DFT results

compound & theory & remark & Hirshfeld charge on the Al in the product [e] & Hirshfeld charge on the Si in the product [e] \\
\hline
the gas-phase insertion AlH(CH3)2 + SiHCl → AlH(SiHClCH3)(CH3) & ωB97X-D3(BJ) & an atom bridges the metal and another atom in the product & 0.35 & 0.20 \\